SrNdGaO4 in Cmcm; r²SCAN; volume: 13.0 Å³ per atom
CsInSi7Te12 in P1; HSE; calculated least direct gap: 2.56 eV; calculated band gap with spin-orbit coupling: 2.41 eV; density: 3.20 g/cm³; energy above competing phases: 23 meV/atom
MnGeB2O6 in P312, temperature: 300; Boltzmann equation in PET-OMat, on a structure that the potential relaxed and DFT didn't; share of the lattice thermal conductivity that is tunnelling between modes at 300 K by the Boltzmann equation in a learned potential: 2.90 %; share of the heat-carrying phonons' scattering that is by four-phonon collisions at 300 K by the Boltzmann equation in a learned potential: 3.6 %; free path beyond which half of the heat is carried at 300 K by the Boltzmann equation in a learned potential: 34.0 nm; lattice thermal conductivity along a at 300 K by the Boltzmann equation in a learned potential: 9.67 W/(m K); lattice thermal conductivity along b at 300 K by the Boltzmann equation in a learned potential: 9.67 W/(m K); lattice thermal conductivity along c at 300 K by the Boltzmann equation in a learned potential: 7.37 W/(m K)
CaPdO2 in P4/mmm; r2SCAN+rVV10; density: 5.93 g/cm³; energy above competing phases: 168 meV/atom; cohesive energy: 4.94 eV/atom; states at Fermi level: 0.40 per eV per atom
schafarzikite-type ZnSb2O4; r²SCAN; density: 5.68 g/cm³; energy above competing phases: -8 meV/atom; cohesive energy: 4.04 eV/atom
LaIr2Sn2 in P4/nmm; r²SCAN; formation energy: -0.68 eV per atom
Ni5Al6O14 in Cmmm; HSE; calculated least direct gap: 4.15 eV
(11-24) YTiTaO6 surface in P-3; r²SCAN; surface energy: 1.08 J/m²